Calculated properties

Calculations on the reaction GeH2(g) + H* → GeH3* (insertion in a surface bond) at a surface Ge atom on Ge(111)-H surface (1.25 nm² cell) with rev-vdW-DF2//r²SCAN+rVV10 (remark: not checked against measurements; a barrierless path may exist) yield an activation barrier from the adsorbed state of 0.04 eV, a relative energy of the transition state (zero = separated reactants) of -0.71 eV and a ΔE‡_rev of 1.42 eV.

With rev-vdW-DF2//r²SCAN+rVV10, we obtain for the reaction Al(iBu)3 → C12H26Al* + H* (by C-H scission; Al(iBu)3 = triisobutylaluminium) on clean molybdenum (110) surface (1.54 nm² cell) (remark: r2SCAN+rVV10 missed its lab check on barriers; a lower path may exist) an E$_{a}$ from the adsorbed state of 0.46 eV and a ΔE$_{TS}$ (vs. separated reactants) of -2.13 eV.